Calculated properties

## ordered Hf₀.₅Zr₂.₅Rh₂Cu [I4mm, #107], under biaxial strain of +3% in the (110) plane
DFT (PBEsol) results
electronic density of states near the Fermi level (within about 0.4 eV): 0.885 states/eV per atom
elastic strain energy: 8.359 meV atom⁻¹
average in-plane stress (σ_xx + σ_yy)/2 (tensile > 0): 2.575 GPa

## InGa₂Al₃As₆ [P3m1, #156], under biaxial strain of +4.5% in the (0001) plane
GFN1-xTB (tight binding) results
remark: without LO-TO splitting
highest phonon wavenumber at q = 0 (without LO–TO splitting): 337 cm-1

## SrMg₂H₆ [P4/mmm, #123]
optB86b-vdW results
average electron effective mass: 0.48 m0

## Cd2STe [I-42d]
DFT (PBEsol) results
volume per atom: 29 A^3/atom

## CaCdHgF6 [Imm2]
SevenNet-l3i5 (machine-learned potential) results
remark: without LO-TO splitting
highest phonon wavenumber at q = 0 (without LO–TO splitting): 353 cm-1

## NaYBi₂O₆ [R3, #146]
hybrid DFT (HSE06) results
calculated E_gap: 1.9 eV

## rocksalt MgSe [Fm3̄m, #225], uniaxial ε_[111] = -4.5%, ε_⊥ = 0
PET-OMAD-S (machine-learned potential) results
elastic strain energy: 15.89 meV atom⁻¹
stress along the uniaxial loading direction (positive for tension): -5.747 GPa

## Ba₂CuZnO₄ [P4/mmm, #123]
DFT (r2SCAN) results
min. optical phonon freq. at Γ (imag. as negative): 71.37 cm-1

## HfZrTiSeS₅ [Cm, #8]
OFR2 results
remark: doubtful
average electron effective mass: 0.80 m0

## Si₂CSn [Fmm2, #42], under biaxial strain of +1.2% in the (001) plane
DFT (r2SCAN) results
volume per atom: 19 A^3/atom

## ZrW₃B₄ [Pmm2, #25]
LAK results
electronic density of states near the Fermi level (within about 0.2 eV): 0.310 states/eV per atom

## InHgBi₂As₂ [Pm, #6]
DFT (LDA) results
volume per atom: 26 A^3/atom

## fluorite-type SrCl₂, under biaxial strain of +2.4% in the (111) plane
WC results
calculated E_gap: 5.1 eV
experiment: unstrained SrCl2 (Fm-3m): band gap = 7.5 eV

## hexagonal BN, under biaxial strain of +1.2% in the (0001) plane
hybrid DFT (HSE06) results
calculated E_gap: 5.4 eV
experiment: unstrained BN (hexagonal, P63/mmc): band gap = 6.4 eV (approximate)

## Ga2AlTe3 [C2/m], -1.2% uniaxial strain along [010]
DFT (LDA) results
calculated E_gap: 1.2 eV

## Mg₃TaNb₂N₆ [C2/m, #12]
TM results
electronic density of states near the Fermi level (within about 0.4 eV): 0.330 states/eV per atom

## Zr₃S₄Te₂ [P3̄m1, #164], under 3 GPa pressure
hybrid DFT (HSE06) results
electronic density of states near the Fermi level (within about 0.2 eV): 0.159 states/eV per atom

## LiIrS2 [R-3m]
TPSSh results
calculated E_g^dir: 1.964 eV

## SrNi₂Ge₂ [Fmmm, #69]
DFT (r2SCAN) results
electronic density of states near the Fermi level (within about 0.4 eV): 0.596 states/eV per atom
frequency of the highest optical mode at Γ in the computed cell: 251.4 cm-1

## ZnScSe₂ [P4/mmm, #123], with the lattice vectors of MgScSe₂
DFT (r2SCAN) results
ρλ perpendicular to the c-axis: 13.11 10⁻¹⁶ Ω m²
c-axis resistivity–mean free path product: 17.59 10⁻¹⁶ Ω m²

## AuMg₅ [P6̄2m, #189]
DFT (r2SCAN) results
volume per atom: 20 A^3/atom

## MoTi₃Si₄ [Pmm2, #25]
HSEsol results
electronic density of states near the Fermi level (within about 0.2 eV): 0.321 states/eV per atom

## Ba₃Hf₂ZrO₉ [Cmmm, #65]
hybrid DFT (HSE06) results
calculated E_g^dir: 5.189 eV

## Pd₂Ge [P4/nmm, #129]
HISS results
volume per atom: 15 A^3/atom